[r2SCAN] diamond cubic Si in Fd-3m, Se on Si's site next to Sn on Si's site, net spin 0 μB at charge +2 and 1 μB at charge +1 (remark: such energies were too low in their lab check): E_em^vert (e⁻ capture, initial q = +2) = 0.46 eV, vertical electron photoionization energy of the defect in charge state +1 = 0.53 eV, photon energy of vertical emission on hole capture at charge +1, if radiative = 0.25 eV, vertical hole photoionization energy of the defect in charge state +2 = 0.31 eV
[HISS] sapphire (aluminium oxide), point defect Co_{Al}, spin-polarized, total moment 0 μB at charge state 0 and 1 μB at charge state -1, not the lowest-energy structure but a metastable one at charge state -1 (remark: a lower electronic state was found; such values missed their lab check): E_em^vert (e⁻ capture, initial q = 0) = 3.64 eV, vertical electron photoionization energy of the defect in charge state -1 = 6.86 eV, photon energy of vertical emission on hole capture at charge -1, if radiative = 2.59 eV, vertical hole photoionization energy of the defect in charge state 0 = 5.80 eV
[r2SCAN] monoclinic gallia, nearest-neighbor v_{O}–N_{O} pair, first O site 4-coordinate by Ga, mean 2.01 Å, second O site 4-coordinate by Ga, mean 2.01 Å, spin-only moments 1 μB (charge +2) and 0 μB (charge +1), charge +2 in a higher-lying local minimum (remark: such energies were too low in their lab check): E_em^vert (e⁻ capture, initial q = +2) = 1.31 eV
[HSE06] baddeleyite-type hafnium dioxide, nearest-neighbor La_{Hf}–C_{O} pair, O site with Hf coordination number 4 and average bond distance 2.20 Å, supercell moment 0 μB for charge -1, 1 μB for charge -2, metastable atomic arrangement for charge -2 (remark: a lower electronic state was found; the host also self-traps holes; such energies were too low in their lab check): photon energy of vertical emission on hole capture at charge -2, if radiative = 1.89 eV
[DD-r2SCAN] β-carborundum, point defect W_{Si}, N↑ − N↓ equivalent to 1 μB at q = +1 and 2 μB at q = 0 (remark: such values missed their lab check): E_em^vert (e⁻ capture, initial q = +1) = 0.47 eV, vertical electron photoionization energy of the defect in charge state 0 = 1.11 eV, photon energy of vertical emission on hole capture at charge 0, if radiative = 1.49 eV, vertical hole photoionization energy of the defect in charge state +1 = 2.14 eV
[HISS] HfSiO4 in I41/amd, Si on Hf's site, net spin 2 μB at charge +2 and 1 μB at charge +1 (remark: the same atoms are lower as another defect; such values missed their lab check): E_em^vert (e⁻ capture, initial q = +2) = 5.76 eV, vertical hole photoionization energy of the defect in charge state +2 = 2.45 eV
[DD-r2SCAN] ordered Hf₀.₅Zr₀.₅O₂ in #7, point defect Cr_{Hf}, N↑ − N↓ equivalent to 1 μB at q = +1 and 2 μB at q = 0 (remark: the host also self-traps holes; such values missed their lab check): photon energy of vertical emission on hole capture at charge 0, if radiative = 0.08 eV, vertical hole photoionization energy of the defect in charge state +1 = 2.54 eV
[HSE06] zinc-blende Si₀.₅Ge₀.₅ in #216, point defect Ag_{Si}, alloy with ordered site occupancy, spin-only moment 2 μ_B at charge state +1, 1 μ_B at charge state 0 (remark: the spin is unsure; such energies were too low in their lab check): E_em^vert (e⁻ capture, initial q = +1) = 0.86 eV, vertical electron photoionization energy of the defect in charge state 0 = 0.96 eV, photon energy of vertical emission on hole capture at charge 0, if radiative = 0.13 eV, vertical hole photoionization energy of the defect in charge state +1 = 0.23 eV
[r2SCAN] bixbyite In2O3 in Ia-3, Zn on In's site next to a vacancy of In, on the In site with 6 O neighbours at a mean 2.18 Å and the In site with 6 O neighbours at a mean 2.19 Å, net spin 4 μB at charge +2 and 3 μB at charge +1 (remark: the same atoms are lower as another defect; the spin is unsure; one charge would lose its carrier to a band; such energies were too low in their lab check): E_em^vert (e⁻ capture, initial q = +2) = 1.48 eV
[DD-r2SCAN] hexagonal gallium mononitride, nearest-neighbor v_{N}–Be_{Ga} pair, N↑ − N↓ equivalent to 1 μB at q = +1 and 0 μB at q = 0 (remark: one charge is never the lowest (negative U); such values missed their lab check): E_em^vert (e⁻ capture, initial q = +1) = 1.51 eV, vertical electron photoionization energy of the defect in charge state 0 = 3.43 eV, photon energy of vertical emission on hole capture at charge 0, if radiative = 0.26 eV, vertical hole photoionization energy of the defect in charge state +1 = 2.18 eV
[DD-r2SCAN] cubic yttrium(III) oxide, point defect Co_{Y}, Y site with O coordination number 6 and average bond distance 2.28 Å, supercell moment 6 μB for charge +2, 5 μB for charge +1, metastable atomic arrangement for charge +1 (remark: the same atoms are lower as another defect; the spin is unsure; a lower electronic state was found; such values missed their lab check): E_em^vert (e⁻ capture, initial q = +2) = 4.08 eV, vertical electron photoionization energy of the defect in charge state +1 = 6.64 eV
[HISS] monoclinic zirconium oxide in #14, point defect Sr_{Zr}, N↑ − N↓ equivalent to 1 μB at q = +1 and 0 μB at q = 0 (remark: the same atoms are lower as another defect; such values missed their lab check): E_em^vert (e⁻ capture, initial q = +1) = 3.28 eV
[r2SCAN] w-aluminium nitride, point defect Au_{Al}, N↑ − N↓ equivalent to 2 μB at q = +2 and 3 μB at q = +1 (remark: one charge would lose its carrier to a band; such energies were too low in their lab check): E_em^vert (e⁻ capture, initial q = +2) = 4.63 eV, vertical hole photoionization energy of the defect in charge state +2 = 0.28 eV
[DD-r2SCAN] InGaZnO₄ (indium gallium zinc oxide) in #10, nearest-neighbor W_{In}–Sn_{In} pair, ordered cation sublattice, on the In site of 6 O neighbours (2.19 Å mean bond length) and the In site of 6 O neighbours (2.19 Å mean bond length), net spin 1 μB at +3, 2 μB at +2, in a metastable state at +3 (remark: the pair isn't bound at some charges; such values missed their lab check): E_em^vert (e⁻ capture, initial q = +3) = 0.33 eV, vertical electron photoionization energy of the defect in charge state +2 = 2.47 eV, photon energy of vertical emission on hole capture at charge +2, if radiative = 1.61 eV, vertical hole photoionization energy of the defect in charge state +3 = 3.75 eV
[r2SCAN] zinc-blende gallium monophosphide in #216, point defect Ga_{P}, N↑ − N↓ equivalent to 1 μB at q = -1 and 0 μB at q = -2 (remark: such energies were too low in their lab check): E_em^vert (e⁻ capture, initial q = -1) = 0.64 eV, vertical electron photoionization energy of the defect in charge state -2 = 1.10 eV, photon energy of vertical emission on hole capture at charge -2, if radiative = 0.75 eV, vertical hole photoionization energy of the defect in charge state -1 = 1.21 eV